Relaxed structures from a DFT study of these cases:
- tris(tert-butoxy)(hydroxy)silane adsorbed on a full inhibitor layer of (dimethylamino)trimethylsilane (bound by SiMe3(NMe2) + H* → SiC3H9* + C2H7N; 0.7 per nm²) on methylated amorphous SiO2 (a model of SiOCH), with 2.8 Si-CH3 and 1.4 OH per nm²
- the reaction OH* + Si(OH)(OtBu)3 → C12H27O4Si* + H2O (Si(OH)(OtBu)3 = tris(tert-butoxy)(hydroxy)silane) at a full inhibitor layer of (dimethylamino)trimethylsilane (bound by SiMe3(NMe2) + H* → SiC3H9* + C2H7N; 0.7 per nm²) on methylated amorphous SiO2 (a model of SiOCH), with 2.8 Si-CH3 and 1.4 OH per nm²
- the reaction O-H* + Si(OH)(OtBu)3 → O-Si(OH)(OtBu)2* + tBuOH (Si(OH)(OtBu)3 = tris(tert-butoxy)(hydroxy)silane) at a full inhibitor layer of (dimethylamino)trimethylsilane (bound by SiMe3(NMe2) + H* → SiC3H9* + C2H7N; 0.7 per nm²) on methylated amorphous SiO2 (a model of SiOCH), with 2.8 Si-CH3 and 1.4 OH per nm²
- the reaction O-[C3H9Si]* + Si(OH)(OtBu)3 → O-Si(OtBu)3* + [C3H9Si]OH (Si(OH)(OtBu)3 = tris(tert-butoxy)(hydroxy)silane) at a full inhibitor layer of (dimethylamino)trimethylsilane (bound by SiMe3(NMe2) + H* → SiC3H9* + C2H7N; 0.7 per nm²) on methylated amorphous SiO2 (a model of SiOCH), with 2.8 Si-CH3 and 1.4 OH per nm²

They can include metastable forms and reference structures, such as a clean host or a free molecule. Learned potentials proposed many of the starting structures, and made any amorphous part.

A slab (C15H46O59Si31), relaxed in r2SCAN+rVV10 with the first 34 atoms held:
151
Lattice="12.0481 0 0 -0.1842 12.0409 0 0 0 30" pbc="T T F"
H 6.495 8.504 6
H 1.397 2.37 6.221
H 5.891 4.253 6.189
H 11.44 11.547 6.235
O 0.269 11.591 6.618
O 0.771 2.226 6.933
O 8.161 3.645 7.092
H 10.633 4.226 7.212
Si 6.606 3.958 7.436
Si 6.571 8.685 7.449
Si 0.771 0.764 7.654
O 7.192 10.182 7.744
H 2.94 4.14 7.884
Si 9.444 3.98 8.027
O 5.941 2.668 8.148
O 7.549 7.546 8.092
O 5.076 8.57 8.086
O 2.237 0.405 8.21
O 6.488 5.182 8.481
O 9.145 0.083 8.704
O 11.695 0.874 8.784
O 9.067 5.368 8.81
O 3.884 10.753 8.875
O 9.703 2.679 8.951
Si 7.654 6.183 8.968
Si 7.948 10.878 9.001
Si 3.326 0.06 9.346
Si 10.2 1.178 9.301
Si 4.285 9.267 9.312
O 8.806 9.659 9.647
O 2.968 8.441 9.835
O 6.863 11.426 10.101
O 5.329 9.28 10.562
O 2.308 11.819 10.685
Si 3.028 4.285 9.322
O 3.049 5.882 9.45
O 4.474 1.16 9.664
Si 5.368 2.512 9.662
O 4.389 3.741 9.994
O 1.819 3.551 10.117
O 7.314 6.373 10.545
Si 2.863 7.013 10.552
O 6.549 2.646 10.77
O 10.357 1.099 10.902
O 1.399 6.757 11.209
Si 9.179 9.479 11.212
O 11.762 3.274 11.538
O 10.66 9.982 11.541
Si 1.33 3.279 11.639
O 4.122 7.042 11.587
O 9.002 7.946 11.627
O 9.069 3.205 11.721
Si 7.095 11.511 11.726
Si 10.468 2.381 11.896
Si 4.986 8.393 11.925
O 7.951 0.895 12.018
Si 7.631 2.475 11.962
Si 7.695 7.048 11.958
Si 1.965 0.253 12.125
O 8.149 10.355 12.099
O 1.951 1.886 12.219
O 0.278 11.786 12.326
O 6.424 7.934 12.5
O 1.791 4.545 12.578
Si 1.192 6.066 12.66
Si 11.392 10.589 12.843
O 5.889 11.366 12.809
O 4.059 9.245 12.938
O 8.118 6.077 13.176
O 2.647 11.522 13.249
O 11.739 5.974 13.268
O 10.709 1.875 13.402
O 7.149 2.885 13.452
O 0.177 9.338 13.455
O 1.926 7.145 13.643
O 10.367 11.28 13.905
H 10.12 8.374 13.959
H 8.506 9.057 14.02
Si 3.317 10.239 13.984
Si 1.1 8.362 14.373
Si 10.253 0.751 14.468
C 9.188 8.382 14.522
Si 5.837 11.483 14.47
Si 8.617 6.644 14.641
O 8.677 0.99 14.729
Si 7.386 2.002 14.821
O 6.1 1 14.911
H 3.499 5.205 14.875
Si 11.52 6.046 14.913
O 2.261 9.379 14.895
H 5.192 4.708 14.961
H 4.761 6.424 15.021
O 4.409 10.884 14.964
O 9.937 5.839 15.17
H 8.087 10.677 15.217
C 4.461 5.424 15.34
H 6.827 9.425 15.271
O 0.087 7.54 15.365
C 7.044 10.482 15.425
H 11.956 3.726 15.5
H 1.411 4.658 15.524
H 9.412 8.777 15.515
O 7.396 6.431 15.668
O 11.084 0.99 15.811
C 0.351 4.686 15.779
H 1.724 11.901 16.074
H 8.476 3.682 16.205
C 7.589 3.049 16.3
H 6.739 3.697 16.504
H 11.293 10.042 16.545
H 6.84 10.745 16.47
H 1.922 1.489 16.747
C 1.593 0.463 16.928
H 4.483 3.178 16.868
H 0.263 4.801 16.862
C 4.342 5.341 16.858
H 2.831 3.798 16.957
H 2.429 6.341 16.968
H 3.82 7.423 17.144
H 6.734 8.774 17.114
Si 11.802 0.38 17.169
H 7.734 2.403 17.169
Si 6.848 6.531 17.194
C 3.856 3.964 17.29
C 3.429 6.437 17.396
C 11.046 10.663 17.409
O 5.65 5.484 17.471
O 6.253 8.025 17.472
H 9.963 10.612 17.555
H 2.131 0.09 17.803
O 8.121 6.159 18.119
H 11.52 10.209 18.283
H 11.526 2.505 18.386
H 3.883 3.885 18.378
H 3.35 6.363 18.482
C 11.258 1.464 18.58
H 10.175 1.42 18.717
H 8.607 3.792 19.185
H 10.341 5.58 19.283
H 6.894 4.187 19.407
H 11.729 1.168 19.52
C 8.225 5.883 19.53
C 7.906 4.41 19.748
H 9.895 7.237 19.72
C 9.671 6.184 19.897
H 6.232 6.567 20.043
H 7.476 7.825 20.122
C 7.269 6.771 20.317
H 7.986 4.156 20.807
H 9.859 5.955 20.947
H 7.382 6.586 21.387

A slab (C7H28O56Si30), relaxed in r2SCAN+rVV10 with the first 34 atoms held:
121
Lattice="12.0481 0 0 -0.1842 12.0409 0 0 0 27.5" pbc="T T F"
H 6.495 8.504 6
H 1.397 2.37 6.221
H 5.891 4.253 6.189
H 11.44 11.547 6.235
O 0.269 11.591 6.618
O 0.771 2.226 6.933
O 8.161 3.645 7.092
H 10.633 4.226 7.212
Si 6.606 3.958 7.436
Si 6.571 8.685 7.449
Si 0.771 0.764 7.654
O 7.192 10.182 7.743
H 2.94 4.14 7.884
Si 9.444 3.98 8.027
O 5.941 2.668 8.148
O 7.549 7.546 8.092
O 5.076 8.57 8.086
O 2.237 0.405 8.21
O 6.488 5.182 8.481
O 9.145 0.083 8.704
O 11.695 0.874 8.784
O 9.067 5.368 8.81
O 3.884 10.753 8.875
O 9.703 2.679 8.951
Si 7.654 6.183 8.968
Si 7.948 10.878 9
Si 3.326 0.06 9.347
Si 10.2 1.178 9.301
Si 4.285 9.267 9.312
O 8.806 9.659 9.647
O 2.968 8.441 9.835
O 6.863 11.426 10.101
O 5.329 9.28 10.562
O 2.308 11.819 10.685
Si 3.016 4.299 9.331
O 3.015 5.894 9.468
O 4.473 1.164 9.664
Si 5.368 2.515 9.671
O 4.384 3.744 9.991
O 1.802 3.606 10.156
O 7.303 6.467 10.514
Si 2.85 7.024 10.581
O 6.539 2.631 10.81
O 10.326 1.086 10.904
Si 9.203 9.482 11.212
O 1.409 6.789 11.293
O 11.729 3.255 11.548
O 10.682 10.029 11.47
O 4.135 7.033 11.584
Si 1.299 3.317 11.67
O 9.02 7.968 11.72
Si 7.093 11.467 11.715
Si 10.472 2.323 11.938
O 9.047 3.15 11.884
Si 7.673 7.093 11.949
Si 4.97 8.401 11.917
Si 7.58 2.412 12.039
Si 2.006 0.298 12.13
O 7.933 0.847 12.057
O 8.177 10.351 12.097
O 1.973 1.932 12.213
O 0.315 11.84 12.332
O 6.409 7.967 12.517
O 1.68 4.573 12.654
O 5.865 11.269 12.747
Si 1.155 6.122 12.757
Si 11.436 10.607 12.775
O 3.978 9.25 12.866
O 7.995 5.96 13.027
O 0.29 9.359 13.263
O 2.737 11.619 13.259
O 10.777 1.806 13.426
O 11.693 6.134 13.358
O 7.073 2.755 13.542
H 9.214 3.894 13.735
O 1.928 7.169 13.748
O 10.404 11.229 13.875
Si 3.357 10.282 13.952
Si 1.134 8.485 14.336
Si 5.964 11.248 14.414
Si 10.326 0.683 14.507
O 9.182 4.289 14.616
Si 8.497 5.774 14.567
H 7.068 9.116 14.676
O 8.771 0.991 14.81
H 8.274 10.392 14.752
O 6.222 0.728 14.939
Si 7.385 1.855 14.907
Si 11.286 6.509 14.93
O 9.694 6.827 14.944
O 2.266 9.501 14.875
O 4.526 10.719 14.95
C 7.265 10.121 15.051
H 2.303 1.213 15.269
H 1.354 2.7 15.257
H 6.237 5.429 15.434
O 0.047 7.881 15.37
C 7.094 6.039 15.721
H 6.789 7.087 15.68
H 11.367 4.221 15.808
O 11.164 0.824 15.85
C 1.755 1.915 15.902
H 0.848 5.082 16.082
C 11.808 5.177 16.084
H 7.211 10.098 16.142
C 7.273 2.757 16.499
H 2.482 2.378 16.575
H 6.351 3.333 16.572
H 8.122 3.411 16.677
H 1.143 10.81 16.669
H 7.357 5.811 16.754
Si 0.403 1.06 16.858
H 11.503 5.423 17.103
H 7.248 1.996 17.283
C 0.785 11.445 17.48
H 11.431 3.047 17.943
H -0.023 10.918 17.991
H 1.61 11.561 18.189
C 11.837 2.093 18.28
H 11.049 1.565 18.822
H 0.595 2.303 18.988

A slab (C19H56O60Si31), relaxed in r2SCAN+rVV10 with the first 34 atoms held:
166
Lattice="12.0481 0 0 -0.1842 12.0409 0 0 0 30" pbc="T T F"
H 6.495 8.504 6
H 1.397 2.37 6.221
H 5.891 4.253 6.189
H 11.44 11.547 6.236
O 0.269 11.591 6.618
O 0.771 2.226 6.933
O 8.161 3.645 7.092
H 10.633 4.226 7.212
Si 6.606 3.958 7.436
Si 6.571 8.685 7.449
Si 0.771 0.764 7.654
O 7.192 10.182 7.744
H 2.94 4.14 7.884
Si 9.444 3.98 8.027
O 5.941 2.668 8.148
O 7.549 7.546 8.092
O 5.076 8.57 8.086
O 2.237 0.405 8.21
O 6.488 5.182 8.481
O 9.145 0.083 8.704
O 11.695 0.874 8.784
O 9.067 5.368 8.81
O 3.884 10.753 8.875
O 9.703 2.679 8.951
Si 7.654 6.183 8.968
Si 7.948 10.878 9.001
Si 3.326 0.06 9.346
Si 10.2 1.178 9.301
Si 4.285 9.267 9.312
O 8.806 9.659 9.647
O 2.968 8.441 9.835
O 6.863 11.426 10.101
O 5.329 9.28 10.562
O 2.308 11.819 10.685
Si 3.003 4.315 9.322
O 3.009 5.908 9.468
O 4.471 1.169 9.67
Si 5.348 2.532 9.651
O 4.36 3.752 9.984
O 1.788 3.612 10.131
O 7.387 6.376 10.563
Si 2.827 7.03 10.585
O 6.558 2.729 10.713
O 10.36 1.078 10.902
Si 9.235 9.492 11.205
O 1.38 6.775 11.285
O 10.731 9.993 11.49
O 11.762 3.287 11.562
O 4.094 7.059 11.609
O 9.105 3.21 11.694
Si 1.332 3.335 11.66
O 9.017 7.988 11.725
Si 7.135 11.516 11.734
Si 10.489 2.36 11.882
Si 7.626 2.539 11.904
Si 4.969 8.408 11.915
O 7.88 0.955 11.973
Si 7.701 7.07 11.99
Si 1.998 0.305 12.121
O 8.273 10.442 12.076
O 1.978 1.936 12.191
O 6.406 7.941 12.448
O 0.318 11.833 12.373
O 1.763 4.582 12.634
Si 1.213 6.123 12.775
Si 11.421 10.611 12.818
O 4.07 9.306 12.907
O 6.049 11.245 12.914
O 2.755 11.647 13.23
O 8.023 6.125 13.276
O 10.742 1.842 13.391
O 7.168 3.055 13.362
O 0.233 9.379 13.409
O 11.81 6.056 13.49
H 9.214 4.403 13.667
O 2.005 7.234 13.675
O 10.346 11.271 13.863
Si 3.401 10.345 13.951
H 8.042 9.179 14.153
H 10.319 3.523 14.255
Si 10.171 0.726 14.438
Si 1.202 8.492 14.367
O 9.69 4.216 14.488
Si 5.903 11.601 14.54
O 8.599 1.067 14.575
O 5.977 1.173 14.609
Si 7.314 2.107 14.699
Si 8.288 6.797 14.78
H 6.54 8.538 14.848
H 1.935 1.358 14.928
C 7.625 8.488 14.883
O 2.333 9.529 14.864
Si 11.387 6.463 15.047
O 9.875 6.974 15.016
O 4.498 10.911 14.967
H 1.035 2.854 15.182
H 4.725 7.363 15.299
O 0.257 7.792 15.468
C 1.48 1.995 15.688
H 8.055 10.926 15.728
O 10.873 0.928 15.861
H 4.87 5.717 15.937
H 7.939 8.812 15.872
C 7.012 11.112 15.949
O 7.63 5.949 16.004
H 3.306 6.546 15.951
C 4.381 6.683 16.081
H 2.297 2.367 16.315
C 7.369 2.94 16.307
H 11.258 4.298 16.26
H 8.212 3.617 16.393
H 0.829 5.027 16.368
C 11.804 5.233 16.351
H 0.334 10.654 16.361
H 6.461 3.503 16.514
H 6.59 10.25 16.46
H 6.967 11.959 16.64
Si 0.244 1.052 16.713
H 4.443 9.317 16.879
H 9.336 9.578 16.989
H 1.795 11.352 17.048
H 7.461 2.161 17.067
C 0.703 11.382 17.086
H 11.542 5.685 17.313
H 10.79 8.655 17.385
C 4.671 7.248 17.466
H 2.972 8.586 17.524
Si 7.361 6.425 17.556
O 6.096 7.438 17.637
C 4.058 8.63 17.633
C 9.956 9.215 17.808
H 11.559 2.963 18.138
O 8.693 7.19 18.065
H 0.395 11.037 18.075
C 11.885 1.935 18.3
H 10.352 10.085 18.334
O 7.057 5.068 18.384
H 4.554 5.31 18.439
H 3.045 6.244 18.457
C 4.132 6.31 18.541
H 4.297 9.025 18.622
H 7.339 9.514 18.558
H 11.089 1.41 18.835
H 9.11 3.458 18.792
C 9.155 8.356 18.778
H 0.713 1.962 18.954
H 6.802 2.543 19.094
H 9.534 5.064 19.402
C 7.99 9.152 19.352
H 4.377 6.695 19.533
H 10.899 7.278 19.452
C 8.935 4.175 19.595
C 7.453 4.53 19.654
C 6.611 3.279 19.873
H 5.55 3.531 19.859
C 10.087 7.869 19.883
H 8.376 10.009 19.908
H 7.387 8.546 20.03
H 10.525 8.722 20.404
H 9.263 3.727 20.536
H 7.695 6.468 20.585
H 9.563 7.256 20.615
H 6.847 2.831 20.841
C 7.161 5.536 20.761
H 6.094 5.752 20.804
H 7.474 5.139 21.729

A slab (C19H54O59Si31), relaxed in r2SCAN+rVV10 with the first 34 atoms held:
163
Lattice="12.0481 0 0 -0.1842 12.0409 0 0 0 30" pbc="T T F"
H 6.495 8.504 6
H 1.397 2.37 6.221
H 5.891 4.253 6.189
H 11.44 11.547 6.236
O 0.269 11.591 6.618
O 0.771 2.226 6.933
O 8.161 3.645 7.092
H 10.633 4.226 7.212
Si 6.606 3.958 7.436
Si 6.571 8.685 7.449
Si 0.771 0.764 7.654
O 7.192 10.182 7.744
H 2.94 4.14 7.884
Si 9.444 3.98 8.027
O 5.941 2.668 8.148
O 7.549 7.546 8.092
O 5.076 8.57 8.086
O 2.237 0.405 8.21
O 6.488 5.182 8.481
O 9.145 0.083 8.704
O 11.695 0.874 8.784
O 9.067 5.368 8.81
O 3.884 10.753 8.875
O 9.703 2.679 8.951
Si 7.654 6.183 8.968
Si 7.948 10.878 9.001
Si 3.326 0.06 9.346
Si 10.2 1.178 9.301
Si 4.285 9.267 9.312
O 8.806 9.659 9.647
O 2.968 8.441 9.835
O 6.863 11.426 10.101
O 5.329 9.28 10.562
O 2.308 11.819 10.685
Si 3.036 4.292 9.321
O 3.069 5.888 9.449
O 4.475 1.158 9.662
Si 5.37 2.507 9.661
O 4.39 3.735 9.998
O 1.814 3.58 10.116
O 7.334 6.355 10.564
Si 2.865 7.015 10.554
O 6.564 2.629 10.754
O 10.368 1.104 10.903
O 1.401 6.75 11.21
Si 9.168 9.469 11.212
O 11.764 3.286 11.546
O 10.644 9.998 11.523
Si 1.332 3.301 11.637
O 4.116 7.05 11.597
O 9 7.935 11.631
O 9.079 3.197 11.732
Si 7.093 11.506 11.724
Si 10.481 2.377 11.908
Si 7.642 2.458 11.949
Si 4.983 8.4 11.925
O 7.974 0.879 12.013
Si 7.692 7.041 11.989
Si 1.957 0.275 12.111
O 8.129 10.336 12.099
O 1.96 1.906 12.2
O 0.266 11.821 12.305
O 6.417 7.939 12.501
O 1.793 4.554 12.592
Si 1.202 6.077 12.673
Si 11.389 10.613 12.813
O 5.876 11.386 12.793
O 4.059 9.269 12.926
O 2.641 11.551 13.231
O 11.76 5.992 13.306
O 8.081 6.128 13.275
O 10.739 1.874 13.417
O 7.137 2.861 13.426
O 0.208 9.368 13.385
O 1.933 7.175 13.639
H 10.145 8.351 13.837
O 10.372 11.286 13.892
H 8.563 9.091 13.981
Si 3.316 10.273 13.961
Si 1.108 8.413 14.336
Si 10.278 0.747 14.487
C 9.261 8.425 14.468
Si 5.841 11.473 14.459
Si 8.653 6.717 14.714
O 8.709 1.012 14.753
Si 7.395 2.001 14.804
O 6.131 0.981 14.921
H 1.468 2.339 14.916
Si 11.554 6.128 14.949
O 2.26 9.422 14.87
O 4.392 10.922 14.952
O 9.979 5.888 15.211
H 6.824 9.368 15.228
H 8.063 10.642 15.169
H 2.447 0.928 15.295
H 4.862 7.877 15.294
O 0.091 7.643 15.356
H 9.563 8.859 15.418
C 7.023 10.43 15.378
C 1.824 1.71 15.733
H 0.038 3.884 15.716
H 1.508 4.87 15.662
H 5.002 6.166 15.713
H 3.415 6.946 15.694
O 11.099 0.91 15.851
C 0.444 4.878 15.906
O 7.544 6.559 15.883
C 4.467 7.091 15.939
H 8.37 3.835 16.064
C 7.556 3.124 16.223
H 2.476 2.325 16.358
H 6.656 3.704 16.42
H 6.824 10.645 16.432
H 0.599 10.574 16.489
Si 0.441 0.974 16.749
H 0.344 5.089 16.973
H 7.796 2.545 17.115
H 4.228 9.574 17.089
H 8.956 10.229 17.068
H 10.52 9.437 17.342
C 0.772 11.304 17.281
C 4.616 7.473 17.405
Si 7.351 6.888 17.477
H 2.8 8.64 17.543
H 1.845 11.292 17.492
O 6.003 7.757 17.701
C 3.87 8.76 17.72
C 9.656 9.892 17.828
H 11.758 3.001 18
O 8.627 7.738 17.994
H 4.662 5.419 18.097
H 3.053 6.163 18.098
O 7.245 5.435 18.193
H 0.249 10.961 18.174
C 0.03 1.991 18.256
C 4.113 6.34 18.293
H 9.994 10.767 18.386
H 9.276 3.863 18.749
H 7.063 9.868 18.686
H 11.269 1.519 18.82
C 8.995 8.898 18.77
H 4.026 9.029 18.767
H 0.894 2.071 18.92
H 6.927 2.936 18.952
H 9.643 5.494 19.329
H 4.228 6.601 19.347
H 10.852 7.941 19.299
C 7.784 9.541 19.434
C 9.051 4.598 19.523
C 7.564 4.934 19.503
C 6.72 3.683 19.716
H 5.659 3.932 19.677
C 10.02 8.438 19.802
H 8.111 10.409 20.012
H 7.275 8.852 20.107
H 10.411 9.298 20.349
H 9.345 4.186 20.491
H 6.157 6.22 20.522
H 7.803 6.863 20.454
H 9.588 7.745 20.524
C 7.214 5.957 20.576
H 6.937 3.249 20.694
H 7.42 5.548 21.567

A slab (C7H28O56Si30), relaxed in r2SCAN+rVV10 with the first 34 atoms held:
121
Lattice="12.0481 0 0 -0.1842 12.0409 0 0 0 27.5" pbc="T T F"
H 6.495 8.504 6
H 1.397 2.37 6.221
H 5.891 4.253 6.189
H 11.44 11.547 6.235
O 0.269 11.591 6.618
O 0.771 2.226 6.933
O 8.161 3.645 7.092
H 10.633 4.226 7.212
Si 6.606 3.958 7.436
Si 6.571 8.685 7.449
Si 0.771 0.764 7.654
O 7.192 10.182 7.743
H 2.94 4.14 7.884
Si 9.444 3.98 8.027
O 5.941 2.668 8.148
O 7.549 7.546 8.092
O 5.076 8.57 8.086
O 2.237 0.405 8.21
O 6.488 5.182 8.481
O 9.145 0.083 8.704
O 11.695 0.874 8.784
O 9.067 5.368 8.81
O 3.884 10.753 8.875
O 9.703 2.679 8.951
Si 7.654 6.183 8.968
Si 7.948 10.878 9
Si 3.326 0.06 9.347
Si 10.2 1.178 9.301
Si 4.285 9.267 9.312
O 8.806 9.659 9.647
O 2.968 8.441 9.835
O 6.863 11.426 10.101
O 5.329 9.28 10.562
O 2.308 11.819 10.685
Si 3.017 4.3 9.331
O 3.014 5.894 9.469
O 4.473 1.164 9.664
Si 5.369 2.514 9.671
O 4.384 3.744 9.991
O 1.802 3.607 10.156
O 7.302 6.467 10.514
Si 2.85 7.024 10.581
O 6.539 2.63 10.812
O 10.325 1.085 10.904
Si 9.203 9.481 11.211
O 1.41 6.789 11.294
O 11.729 3.256 11.548
O 10.684 10.027 11.467
O 4.135 7.033 11.585
Si 1.299 3.318 11.67
O 9.02 7.967 11.72
Si 7.094 11.466 11.715
Si 10.473 2.323 11.938
O 9.047 3.149 11.884
Si 7.673 7.093 11.949
Si 4.969 8.402 11.917
Si 7.581 2.411 12.04
Si 2.006 0.299 12.13
O 7.934 0.846 12.058
O 8.178 10.35 12.096
O 1.973 1.932 12.213
O 0.315 11.84 12.33
O 6.409 7.967 12.517
O 1.678 4.574 12.655
O 5.866 11.268 12.747
Si 1.154 6.123 12.758
Si 11.437 10.606 12.771
O 3.977 9.251 12.866
O 7.994 5.958 13.026
O 0.293 9.36 13.26
O 2.736 11.621 13.26
O 10.778 1.805 13.425
O 11.692 6.136 13.359
O 7.075 2.754 13.544
H 9.216 3.894 13.735
O 1.927 7.17 13.75
O 10.402 11.226 13.869
Si 3.357 10.283 13.952
Si 1.134 8.487 14.336
Si 5.965 11.246 14.414
Si 10.329 0.68 14.505
O 9.186 4.291 14.616
Si 8.497 5.774 14.566
H 7.073 9.114 14.668
O 8.776 0.991 14.814
H 8.275 10.392 14.76
O 6.226 0.725 14.941
Si 7.389 1.853 14.908
Si 11.283 6.513 14.93
O 9.691 6.83 14.942
O 2.265 9.503 14.876
O 4.527 10.719 14.95
C 7.265 10.118 15.051
H 1.333 2.725 15.246
H 2.302 1.252 15.269
H 6.244 5.408 15.441
O 0.044 7.886 15.369
C 7.091 6.035 15.718
H 6.77 7.077 15.661
O 11.174 0.81 15.844
H 11.373 4.225 15.805
C 1.744 1.951 15.897
H 0.847 5.096 16.092
C 11.806 5.184 16.086
H 7.205 10.088 16.142
C 7.275 2.755 16.501
H 2.463 2.428 16.568
H 6.342 3.314 16.58
H 8.112 3.425 16.672
H 1.225 10.859 16.691
H 7.358 5.827 16.755
Si 0.404 1.079 16.855
H 11.492 5.425 17.104
H 7.269 1.994 17.286
C 0.817 11.48 17.491
H 11.349 3.032 17.916
H 0.007 10.924 17.969
H 1.609 11.619 18.231
C 11.81 2.108 18.267
H 11.058 1.552 18.832
H 0.565 2.376 18.958

A slab (C19H56O60Si31), relaxed in r2SCAN+rVV10 with the first 34 atoms held:
166
Lattice="12.0481 0 0 -0.1842 12.0409 0 0 0 30" pbc="T T F"
H 6.495 8.504 6
H 1.397 2.37 6.221
H 5.891 4.253 6.189
H 11.44 11.547 6.235
O 0.269 11.591 6.618
O 0.771 2.226 6.933
O 8.161 3.645 7.092
H 10.633 4.226 7.212
Si 6.606 3.958 7.436
Si 6.571 8.685 7.449
Si 0.771 0.764 7.654
O 7.192 10.182 7.744
H 2.94 4.14 7.884
Si 9.444 3.98 8.027
O 5.941 2.668 8.148
O 7.549 7.546 8.092
O 5.076 8.57 8.086
O 2.237 0.405 8.21
O 6.488 5.182 8.481
O 9.145 0.083 8.704
O 11.695 0.874 8.784
O 9.067 5.368 8.81
O 3.884 10.753 8.875
O 9.703 2.679 8.951
Si 7.654 6.183 8.968
Si 7.948 10.878 9.001
Si 3.326 0.06 9.346
Si 10.2 1.178 9.301
Si 4.285 9.267 9.312
O 8.806 9.659 9.647
O 2.968 8.441 9.835
O 6.863 11.426 10.101
O 5.329 9.28 10.562
O 2.308 11.819 10.685
Si 3.022 4.296 9.328
O 3.047 5.893 9.438
O 4.475 1.16 9.66
Si 5.368 2.51 9.667
O 4.384 3.737 9.995
O 1.802 3.614 10.154
O 7.31 6.46 10.517
Si 2.865 7.013 10.556
O 6.545 2.617 10.796
O 10.324 1.089 10.907
O 1.411 6.767 11.232
Si 9.193 9.487 11.219
O 11.727 3.249 11.545
O 10.658 10.058 11.511
O 4.141 7.02 11.569
Si 1.298 3.314 11.668
O 9.022 7.97 11.716
Si 7.081 11.467 11.715
Si 10.463 2.33 11.94
O 9.035 3.152 11.876
Si 4.972 8.389 11.912
Si 7.573 2.408 12.033
Si 7.682 7.088 11.952
Si 2.002 0.29 12.132
O 7.932 0.842 12.07
O 8.15 10.339 12.101
O 1.972 1.926 12.207
O 0.312 11.836 12.358
O 6.41 7.956 12.515
O 1.675 4.578 12.644
Si 1.149 6.129 12.701
O 5.841 11.275 12.732
Si 11.397 10.639 12.824
O 3.975 9.227 12.864
O 8.016 5.965 13.038
O 2.736 11.592 13.245
O 11.678 6.174 13.27
O 10.748 1.839 13.441
O 0.199 9.373 13.362
O 7.034 2.765 13.518
O 1.919 7.195 13.675
H 9.183 3.872 13.767
Si 3.351 10.26 13.946
O 10.372 11.292 13.915
Si 1.12 8.469 14.337
Si 5.944 11.257 14.398
Si 10.283 0.747 14.546
Si 8.498 5.771 14.584
H 7.083 9.144 14.645
O 9.109 4.257 14.651
H 8.268 10.438 14.777
O 6.179 0.74 14.917
O 8.73 1.058 14.854
Si 7.322 1.892 14.905
Si 11.317 6.42 14.875
O 2.257 9.481 14.876
O 4.522 10.694 14.943
O 9.738 6.776 14.956
C 7.255 10.147 15.039
H 1.743 0.944 15.171
H 2.978 2.204 15.317
H 6.211 5.577 15.413
O 0.104 7.768 15.396
H 11.472 4.056 15.482
H 1.268 2.601 15.563
C 2.032 1.839 15.723
C 7.107 6.111 15.729
H 6.882 7.18 15.716
H 0.944 4.939 15.775
O 11.161 0.907 15.867
C 11.902 4.987 15.85
H 3.51 6.846 15.944
H 7.163 10.108 16.128
H 6.233 3.467 16.434
H 10.889 10.03 16.447
C 7.111 2.82 16.47
H 3.104 5.248 16.582
H 7.987 3.408 16.729
H 7.338 5.833 16.758
C 3.545 6.213 16.836
H 11.656 5.081 16.906
H 2.825 11.595 16.862
H 4.228 0.819 17.043
H 4.599 6.045 17.068
H 9.245 9.955 17.1
C 2.183 1.514 17.202
H 6.945 2.077 17.253
H 0.733 7.438 17.257
C 10.293 9.748 17.317
C 3.263 0.462 17.409
Si 11.434 1.048 17.472
H 10.41 8.673 17.47
H 3.256 9.324 17.57
O 0.974 0.935 17.724
H 3.439 3.208 17.677
O 10.77 2.459 17.928
H 1.702 3.509 17.891
C 2.496 2.767 18.008
H 0.787 10.431 18.012
O 1.057 7.056 18.083
Si 2.699 7.021 18.296
O 10.518 11.924 18.316
H 9.707 4.75 18.438
H 3.347 0.213 18.468
C 3.401 8.74 18.483
C 10.736 10.518 18.552
H 4.477 8.698 18.672
C 0.147 10.238 18.874
H 8.33 2.731 19.028
H 11.393 4.853 18.984
H 2.59 2.515 19.066
C 10.412 4.431 19.209
H 0.265 9.191 19.158
C 10.467 2.912 19.274
H 2.936 9.286 19.306
H 8.812 10.424 19.526
H 9.12 1.257 19.621
C 9.112 2.346 19.683
C 9.853 10.174 19.744
H 0.488 10.874 19.694
H 2.498 5.048 19.782
C 2.949 6.04 19.859
H 0.472 2.871 19.963
H 9.919 9.11 19.974
H 4.01 5.91 20.084
H 10.083 4.837 20.167
H 11.616 1.385 20.305
C 11.549 2.473 20.256
H 10.167 10.741 20.622
H 8.875 2.64 20.708
H 2.489 6.551 20.707
H 11.309 2.846 21.254
